Simulation summary

According to GGA-PBE, orthorhombic iron antimonate in F222 has a largest on-site spin moment of 3.597 Bohr magnetons.
At the GGA-PBEsol level, orthorhombic Fe3Co2 in Fmmm (+1.5% biaxial strain in the (001) plane) shows a density of states within about 0.2 eV of the Fermi energy of 1.152 states/eV per atom, a spin polarization P close to the Fermi level of -41.82 %, a largest on-site spin moment of 2.449 Bohr magnetons, a strain-induced change in total energy of 4.807 meV per atom and a mean in-plane normal stress in the tension-positive convention of 4.853 GPa.
According to LDA, monoclinic AgCuCr2Se4 in Cm has an a of 13.11 angstrom, a length of lattice vector b of 3.648 angstrom, a lattice parameter c of 6.356 angstrom, a mass per unit volume of 6.545 g/cm^3, a ⟨dNN⟩ of 2.414 angstrom and an interaxial angle β in the conventional cell of 99.33 degrees.
At the r²SCAN level, tetragonal Nb3Mo3C4 in P4mm (-0.8% biaxial strain in the (001) plane) shows a calculated bandgap energy of 0.00 eV.